Calculated properties

## tetragonal FeCu₃ (#139), at the lattice parameters of FeIr₃
LDA results
net moment: 0.73 μB per atom

## monoclinic PbPtO₄ (#10)
LDA results
density of states within about 0.2 eV of the Fermi level: 0.057 states/eV per atom

## trigonal SnPt₃Te₈ (#164), biaxially strained by +2% in the (0001) plane
r2SCAN+D3(BJ) results
lattice constant a: 4.150 Å
lattice constant c: 21.35 Å
density: 8.996 g/cm³
mean distance to the nearest neighbour: 2.792 Å
shortest distance from Te to its first shell of neighbours: 2.720 Å
longest distance from Te to its first shell of neighbours: 3.452 Å

## monoclinic C₆H₂F₄O₂ (#14), at 1 GPa
HSE06+D3 results
calculated band gap: 4.32 eV